First-principles data

crystal  symmetry  system  functional  result
Ir2TaZr(1 1 0) surface  P4/mmm, tetragonal  10.5 Å film  r2SCAN  γ_surf 2.4 J/m2
Ag3Cu  R-3m  (10-10) surface, 8.1 Å film  r2SCAN  mean nearest-neighbour distance 2.651 angstrom; slab thickness d between the centres of the outermost atoms 7.698 angstrom; minimum atomic pair distance r_min 2.421 angstrom